hybrid DFT (HSE06) run on Mg₃CdTe₄ (P4̄3m), point defect B_{Te}, ordered phase of the alloy finished: distance between B and its nearest neighbor Cd in the -2 charge state = 2.22 Å, off-center distance of the B dopant, charge state -2 = 0.07 Å